{"formula": "CaTa2O6", "sg": "P4/mmm", "xc": "r2SCAN", "remark": "doubtful", "electron band mass [m₀]": 0.44}